Simulation summary

When CaTlCl3 (Pnma) is calculated with r2SCAN+rVV10, the net moment is 0.00 μB per atom. When TaOsGa2 (Cmcm) is calculated with r2SCAN, the net moment is 0.00 μB per atom. When Re4P (P63/mmc) is calculated with PBE, the net moment is 0.00 μB per atom. We ran r2SCAN on Ni2UGe2 (I4/mmm) and found that its net moment is 0.00 μB per atom. We ran r2SCAN on Ru2SrGe2 (P4/nmm) and found that its net moment is 0.00 μB per atom. When PBrCl3I3 (P21/m) is calculated with r2SCAN+D4, the net moment is 0.00 μB per atom. When Ag3ScCl6 (R-3) is calculated with r2SCAN+rVV10, the net moment is 0.00 μB per atom. When ScLi3S3 (P63mc) is calculated with r2SCAN, the net moment is 0.00 μB per atom. When L21 GaTaRu2 is calculated with PBE, the net moment is 0.00 μB per atom. We ran PBE on SrBr2 (P-3m1) and found that its net moment is 0.00 μB per atom. We ran r2SCAN on Zr2Hf (P6/mmm) and found that its net moment is 0.00 μB per atom. When Rb8Mn4F19 (Pm-3m) is calculated with HSE06, the net moment is 0.23 μB per atom. We ran r2SCAN on OsCoSbO6 (P42nm) and found that its net moment is 0.10 μB per atom. When double hexagonal close-packed Nd is calculated with r2SCAN (remark: 4f moments left out), the net moment is 0.00 μB per atom. When VTiNaO4 (P21/m) is calculated with r2SCAN, the net moment is 0.00 μB per atom. We ran r2SCAN+rVV10 on Tl2MgThS4 (C2/c) and found that its net moment is 0.00 μB per atom. We ran r2SCAN+rVV10 on Tl6AsCl3 (R-3c) and found that its net moment is 0.00 μB per atom. We ran r2SCAN+U on PtCoBa2O6 (C2) and found that its net moment is 0.00 μB per atom. When Al2IrMo (P4/nmm) is calculated with PBE, the net moment is 0.00 μB per atom. When Mn4CaO8 (C2/m) is calculated with r2SCAN+U (remark: the magnetic order is undecided), the net moment is 1.08 μB per atom. We ran PBE on VCuO3 (Im-3) and found that its net moment is 0.00 μB per atom. We ran PBE on Be2Au2U (Fmmm) and found that its net moment is 0.00 μB per atom. When LiMnN2 (I-42d) is calculated with r2SCAN, the net moment is 0.00 μB per atom. We ran PBE on filled skutterudite Fe4BaP12 and found that its net moment is 0.00 μB per atom. We ran PBE on Co2KTe2 (I4/mmm) and found that its net moment is 0.39 μB per atom. We ran r2SCAN+rVV10 on SnPbTl2Se4 (C2) and found that its net moment is 0.00 μB per atom. We ran r2SCAN+U on NbFeSr2O6 (P4/mbm) and found that its net moment is 0.00 μB per atom. When CuAgBr4 (C2/c) is calculated with rev-vdW-DF2, the net moment is 0.00 μB per atom. We ran r2SCAN on BiPtK2 (Cmcm) and found that its net moment is 0.10 μB per atom. We ran PBE on Cs2NaGaAs2 (Ibam) and found that its net moment is 0.00 μB per atom. We ran PBEsol on BaCo2As2 (I4/mmm) (remark: the magnetic order is undecided) and found that its net moment is 0.13 μB per atom. We ran r2SCAN on CsCdAlSe3 (P2221) and found that its net moment is 0.00 μB per atom.